Simulation summary

r2SCAN and PBEsol+U run on rhombohedral silver chromium sulfide AgCrS2 in R3m, #160 finished: largest longitudinal e = 0.46 C/m², largest longitudinal d = 6.2 pC/N, largest shear d = 12.4 pC/N, size of hydrostatic d = 1.2 pC/N, largest longitudinal g = 35.2 mV m/N, largest thickness coupling k2 = 0.9 %
DFT-r2SCAN run on MgS in R3m finished: largest longitudinal e = 0.51 C/m², largest longitudinal d = 9.3 pC/N, largest shear d = 13.2 pC/N, size of hydrostatic d = 0.6 pC/N, largest longitudinal g = 144 mV m/N, largest thickness coupling k2 = 4.7 %